LDA gives the (100) facet of ordered Sn0.5Si0.5 (Pmma) (8.4 Å film with H-terminated surfaces) an IP of 4.56 eV.
PBE predicts that the (100) facet of ordered In0.6Ga0.4P0.2As0.8 (Imm2) (6.3 Å thick layer) has an IP of 4.91 eV.
PBE+D3(BJ) predicts that the (11-20) facet of ordered ZnSe0.5Te0.5 (P3m1) (8.4 Å thick layer) has an IP of 5.53 eV.
BLYP predicts that neutral antisite tungsten on the molybdenum sublattice (W_Mo) in a sheet of ordered W0.5Mo0.5S2 (supercell of 36 atoms) has an IP of 5.59 eV.
PBEsol gives the (001) facet of CsSrBr3 (Pnma) (8.1 Å thick layer) an IP of 6.37 eV.
PBE+D3(BJ) gives a freestanding sheet of ordered In0.5Ga0.5Se (Cm) (2-layer) an IP of 5.53 eV.
HSE06@PBE predicts that the (010) facet of ordered Hf0.5Zr0.5O2 (Cmmm) (13.8 Å thick layer) has an IP of 8.60 eV.
r2SCAN+rVV10 predicts that a freestanding sheet of Sb2Se2Te (R3m) (3-layer) (remark: doubtful) has an IP of 4.35 eV.
LDA predicts that the (11-20) facet of ordered Cd0.5Hg0.5S0.5Se0.5 (P3m1) (8.4 Å thick layer) has an IP of 5.87 eV.
PBE predicts that a freestanding sheet of ordered GaTe0.5Se0.5 (R3m) (2-layer) (remark: doubtful) has an IP of 4.82 eV.
PBEsol gives the (100) surface of K2MgCl4 (I4/mmm) (9.8 Å film) an IP of 6.29 eV.
PBEsol predicts that the (100) facet of NaZnSb (P4/nmm) (4.4 Å thick layer) has an IP of 3.33 eV.
PBE predicts that the (001) facet of rutile GeO2 (4.3 Å thick layer) has an IP of 6.87 eV.
SCAN gives the (100) facet of HfO2 (Pca21) (10.4 Å thick layer) an IP of 7.52 eV.
PBEsol+D3(BJ) gives the (010) facet of LiBC5 (Amm2) (15.3 Å thick layer) an IP of 5.02 eV.
PBE predicts that a sheet of Sn2GeS5Se (remark: doubtful) has an IP of 6.58 eV.